Computed values

## tetragonal PtCu2Al (P4/mmm)
MACE-MPA-0 (machine-learned potential) results
Hill-averaged shear modulus GH: 59.52 GPa
Hill Young's modulus EH: 159.7 GPa
elastic tensor component C11: 205.8 GPa
elastic tensor component C12: 166.7 GPa
elastic tensor component C13: 130.7 GPa
elastic tensor component C33: 246.5 GPa